Simulation summary

compound; system; theory; Mo-C bond length (avg.) [Å]; Sn-C bond length (avg.) [Å]; Mo-Sn bond length (avg.) [Å]; nearest O–H distance between neighboring molecules [Å]; nearest H–H distance between neighbouring molecules [Å]; nearest O–C distance between neighboring molecules [Å]
solid MoSn(tBu)2(C5H5)(Me)(CO)3; 4 formula units per primitive cell of the C2/c molecular crystal; rev-vdW-DF2; 2.211; 2.230; 2.927; 2.35; 2.14; 3.16